formula; symmetry; case; functional; remark; result
MgCu2; Fd-3m; -; r2SCAN + spin-orbit coupling; not checked against measurements; ρλ at constant λ 8.06 ×10⁻¹⁶ Ω m²
amorphous SiO2 with 4.1 OH groups/nm²; -; "Si atom (in a molecule with no bond to the surface; bonded to 2 N and 2 C) of intact adsorbed SiMe2(NMe2)2, adsorbed at an areal density of 0.69/nm²"; r2SCAN ΔSCF on r2SCAN+rVV10 geometries; "not checked against measurements; one small patch, and a learned potential made the glass; the surface is metastable, as it has a lower form"; "ΔBE(Si 2p3/2) relative to Si bound to 2 N and 2 C in BDMADMS vapor 0.93 eV; initial-state part of the Si 2p3/2 shift (relative to Si bonded to 2 N and 2 C in gaseous SiMe2(NMe2)2) 1.52 eV; final-state (screening) part of the Si 2p3/2 shift (relative to Si bonded to 2 N and 2 C in gaseous SiMe2(NMe2)2) -0.59 eV"
gaseous MoO2(Me-amd)⁻; -; anion of: (N,N'-dimethylacetamidinato)dioxomolybdenum; ωB97M-V//ωB97X-D3(BJ); -; ground-state multiplicity 1
polar orthorhombic (Pca21) Hf0.5Zr0.5O2 with Ba on 6.25% of the cation sites and compensating vacancies on 3.12% of the O sites; -; (001) film at +2% biaxial strain, one quasi-random Hf15Zr15Ba2O62 cell; PBEsol; not checked against measurements; "cell length a 5.392 Å; b-axis lattice parameter 5.134 Å; c-axis length 5.057 Å"